First-principles data

compound & case & theory & Z*(Fe), mean [e] & Z*(Hf), mean [e] & Z*(O), mean [e] \\
\hline
iron-doped HfO$_{2}$ in the polar Pca2_1 phase, Fe on 12.5% of cation sites with compensating V_O on 3.12% of O sites & stress-free, one quasi-random Hf28Fe4O62 cell & r2SCAN+rVV10 & 3.64 & 5.19 & -2.58 \\